First-principles data

With r²SCAN+rVV10, we obtain for Co1 Fe1 Mo1 Si1 (space group #216) a volume per atom of 11.9 Å³ per atom.